Task: estimate the r2SCAN0 result for B2 YMg (Pm-3m).
Answer: bulk modulus B 46 GPa
Experimentally, it has a bulk modulus of 42 GPa (Voigt average from measured stiffnesses).